First-principles data

formula  space group  method  elastic Debye temperature θ$_{D}$ [K]
TlYS2  R-3m  PBEsol  252.3
CdGeN$_{2}$  R-3m  LDA  496.5